First-principles data

BaCa2WN4 in Pmn21 was studied in DFT-r2SCAN, where its number of electrons in occupied 5p states per Ba atom equals 5.9, its occupied Ba 5p band center relative to the valence band maximum equals -11.78 eV, its number of electrons in occupied 5d states per W atom equals 3.7, its occupied W 5d band center relative to the valence band maximum equals -3.09 eV, its number of electrons in occupied 2p states per N atom equals 4.5 and its occupied N 2p band center relative to the valence band maximum equals -1.72 eV. Within DFT-r2SCAN, Ca2Ni3Ga4 in Fmmm is found to have a N_3d(E_F) of Ca in states/(eV·Ca atom) of 0.24, a N_3d(E_F) of Ni in states/(eV·Ni atom) of 0.57, a N_4s(E_F) of Ga in states/(eV·Ga atom) of 0.063 and a N_4p(E_F) of Ga in states/(eV·Ga atom) of 0.43. Within DFT-r2SCAN, V₂WRh₉ in #166 is found to have a compression modulus of 289 GPa. Within r2SCAN+rVV10, Cu₂ZnSnTe₃Se in #8 is found to have a number of electrons in occupied 3d states per Cu atom of 9.8, a centroid of the occupied Cu 3d PDOS (E_F = 0) of -2.35 eV, a number of electrons in occupied 3d states per Zn atom of 10, a centroid of the occupied Zn 3d PDOS (E_F = 0) of -7.56 eV, a number of electrons in occupied 5s states per Sn atom of 1.4 and a centroid of the occupied Sn 5s PDOS (E_F = 0) of -8.43 eV. Within DFT-r2SCAN, Ni₂Pt₃Cu₃ in #71 is found to have an atomic volume of 12.8 A^3/atom. Within DFT-r2SCAN, CaZrPt₂As₂ in #194 is found to have a density of states at the Fermi level with spin-orbit coupling of 0.40 per eV per atom. Within r2SCAN + SOC, K₈HBr₃Cl₄ in #166 is found to have an energy separation of the spin-split valence bands of 0.00 meV, a valence-band spin-splitting constant of 0.00 eV Å, a spin-splitting energy ΔE (CB) of 0.00 meV and a CB spin-splitting coefficient α of 0.00 eV Å. Within r2SCAN+rVV10, C₁₂H₂₈BrN in #82 is found to have a zz component of the N electric-field-gradient tensor in its principal axis system of 0.132 ×10²¹ V/m², a quadrupole asymmetry parameter for nitrogen of 0.00, a N quadrupolar coupling magnitude of 0.065 MHz, a N NQR frequency ν_NQR (highest line) of 0.049 MHz, a zz component of the Br electric-field-gradient tensor in its principal axis system of 0.20 ×10²¹ V/m² and a quadrupole asymmetry parameter for bromine of 0.00. Ca₅ScAu₆ in #65 was studied in DFT-r2SCAN, where its absorption cross section per unit volume of a small sphere in water from 400 to 700 nm equals 36 μm²/μm³ and its absorption cross section per unit volume of a small sphere in water from 700 to 1350 nm equals 5.7 μm²/μm³. TlIn₂IO₈ in #65 was studied in DFT-r2SCAN, where its r2SCAN-calculated gap in the absence of spin-orbit effects equals 0.75 eV. CdS₂O₆F₂ (cadmium fluorosulfate) in #147 was studied in DFT-HSE06, where its calculated smallest direct band-gap energy E_g,dir equals 7.37 eV and its calculated band gap with SOC equals 6.56 eV. Within r2SCAN+rVV10, Fr₃H₂F in #71 is found to have a ΔH_f of -1.09 eV/atom.